Formula & Case & Theory & Remark & Result \\
\hline
(101) face of alpha-cristobalite (SiO2) bearing 4.9 chlorine atoms per square nanometer & surface Cl atom (bonded to Si, and to Al of the adsorbate; level with the adsorbate-free surface's top heavy atom) beside reacted AlMe2Cl (split into CH3AlCl2 (with Cl from the slab, on Cl) and CH3 (on Si)), 0.61 nm⁻² coverage & HSE06 ΔSCF on r²SCAN+rVV10 geometries & its lab check passed, but had no case like this; other products may be lower & Cl 2p3/2 binding energy (referenced to the vacuum level of the adsorbate-free surface, calibrated to one measured line) 206.56 eV \\
hydroxylated bixbyite In2O3(111), with 3.4 bridging OH per nm² & Cl atom (bonded to In of the surface) of reacted HfCl4 (split into Cl3Hf (on In and O) and Cl (on In)), coverage 0.56 per nm² & r²SCAN ΔSCF on r²SCAN+rVV10 geometries & its lab check passed, but had no case like this; other products may be lower & Cl 2p3/2 binding energy (referenced to the vacuum level of the adsorbate-free surface, calibrated to one measured line) 202.05 eV \\
clean (110)-oriented InP surface & Cl atom (bonded to In of the surface) of reacted SiCl4 (split into Cl3Si (on P) and Cl (on In)), 0.68 nm⁻² coverage & r²SCAN ΔSCF on r²SCAN+rVV10 geometries & its lab check passed, but had no case like this; other products may be lower & Cl 2p3/2 binding energy (referenced to the vacuum level of the adsorbate-free surface, calibrated to one measured line) 202.56 eV \\
a-HfO2 (6.7 OH/nm²) & Cl atom (in Cl5W; bonded to W; Cl-W 2.27 Å; one of 3 alike) of reacted WCl6 (split into Cl5W (on Hf and O) and Cl (on Hf)), 0.84 nm⁻² coverage & PBEsol ΔSCF on r²SCAN+rVV10 geometries & its lab check passed, but had no case like this; one small patch, and a learned potential made the glass; other products may be lower; less sure, as electrons probably drifted into a level that the hole pulls down & Cl 2p3/2 binding energy (referenced to the vacuum level of the adsorbate-free surface, calibrated to one measured line) 204.13 eV \\
hydroxylated β-Ga2O3(010) surface with 5.8 terminal and 5.8 bridging OH groups per nm² & Cl atom (in Cl3Ti; bonded to Ti; one of 2 alike) of the adsorbed product of the step O-H* + TiCl4 → O-TiCl3* + HCl, 0.73 nm⁻² coverage & r²SCAN ΔSCF on r²SCAN+rVV10 geometries & its lab check passed, but had no case like this; the product may have lower forms & Cl 2p3/2 binding energy (referenced to the vacuum level of the adsorbate-free surface, calibrated to one measured line) 203.56 eV \\
bare W(110) & Cl atom (in ClTi; bonded to Ti, and to W of the surface) of the adsorbed product of the step TiCl2* → TiCl* + Cl* (earlier: TiCl4 dissociates at its bond to Cl, then the fragment gives Cl to the face), coverage 0.88 per nm² & r²SCAN ΔSCF on r²SCAN+rVV10 geometries & its lab check passed, but had no case like this; the product may have lower forms & Cl 2p3/2 core-level binding energy (CLBE, Fermi-level reference, aligned to one measured peak) 198.98 eV \\
bare Co(0001) surface & Cl atom (in AlCl2; bonded to Al, and to 3 Co of the surface) of the adsorbed product of the step AlCl3 → AlCl2* + Cl*, 1.19 nm⁻² coverage & RPBE ΔSCF on r²SCAN+rVV10 geometries & its lab check passed, but had no case like this; the product may have lower forms & Cl 2p3/2 core-level binding energy (CLBE, Fermi-level reference, aligned to one measured peak) 199.01 eV \\
a-Ta2O5 (4.7 OH/nm²) & Cl atom (in Cl3Si; bonded to Si; one of 3 alike) of reacted SiCl4 (split into Cl3Si (on O) and Cl (with no bond to the surface)), 0.79 nm⁻² coverage & r²SCAN ΔSCF on r²SCAN+rVV10 geometries & its lab check passed, but had no case like this; one small patch, and a learned potential made the glass; the surface is metastable, as it has a lower form; other products may be lower & Cl 2p3/2 binding energy (referenced to the vacuum level of the adsorbate-free surface, calibrated to one measured line) 204.28 eV \\